DFT results

We ran r2SCAN on CdAs2 (space group I4122) (remark: doubtful) and found that its hole mass (harmonic mean over directions) is 0.209 m_e. Experiment gives CdAs2 (I4122) a hole mass of 0.346 m_e (tetragonal, single crystal, transverse, cyclotron resonance). We ran PBEsol on MnCa2S3 (space group P-3m1) (in the Ca2MgS3 lattice) and found that its hole mass (harmonic mean over directions) is 0.530 m_e, its shear modulus (Hill average) is 37.36 GPa, its Young's modulus (Hill average) is 94.10 GPa, its elastic constant C11 is 113.3 GPa, its elastic constant C12 is 43.17 GPa and its elastic constant C13 is 40.25 GPa.